Simulation summary

Calculations on BiAuPdSn (P3m1, #156) with PET-MAD-S 1.6 (machine-learned potential) (remark: without LO-TO splitting) yield a highest-frequency Γ mode without LO–TO splitting of 174 cm-1.

Calculations on Co2WTeO8 (P2) with SevenNet-l3i5 (machine-learned potential) (remark: without LO-TO splitting) yield a highest-frequency Γ mode without LO–TO splitting of 776 cm-1.

With MACE-MPA-0 (machine-learned potential), we obtain for Cs2AuAsI6 (P4/mmm) (remark: without LO-TO splitting) a highest-frequency Γ mode without LO–TO splitting of 117 cm-1.

Calculations on θ-CuGa2 (P4/mmm, #123) (-1.5% biaxial strain in the (001) plane) with vdW-DF-cx (remark: without LO-TO splitting) yield a highest-frequency Γ mode without LO–TO splitting of 243 cm-1.